Simulation summary

We ran r²SCAN on Nb₅Si₃ (pentaniobium trisilicide) (space group #140) (at 300 K) (remark: metallic, and in good metals electrons carry most of the heat; the lattice part leaves out scattering by electrons, so may be too high) and found that its κe (Wiedemann–Franz, 300 K) is 29 W/(m K), its lattice thermal conductivity is 13 W/(m K), its lattice thermal conductivity κ_pure of isotopically pure material is 13 W/(m K), its lattice thermal conductivity of a polycrystal with 100 nm grains is 7.5 W/(m K), its lattice heat diffusivity is 5.6 mm²/s, its CV/V is 2.30 MJ/(m³ K) and its heat-capacity-weighted phonon–phonon linewidth in per cent of frequency is 0.63. When Zr5Te4 (space group I4/m) (at 300 K) is calculated with r²SCAN (remark: metallic, and in good metals electrons carry most of the heat; the lattice part leaves out scattering by electrons, so may be too high), the κe (Wiedemann–Franz, 300 K) is 8.9 W/(m K), the lattice thermal conductivity is 5.0 W/(m K), the lattice thermal conductivity κ_pure of isotopically pure material is 5.1 W/(m K), the lattice thermal conductivity of a polycrystal with 100 nm grains is 3.1 W/(m K), the lattice heat diffusivity is 3.2 mm²/s, the CV/V is 1.56 MJ/(m³ K) and the heat-capacity-weighted phonon–phonon linewidth in per cent of frequency is 0.67.